compound; symmetry; case; method; computed band gap [eV]
Ag₃AsS₄; I4̄2m, no. 121; (1 0 0) face, 8.4-Å-thick slab; HSE06; 2.03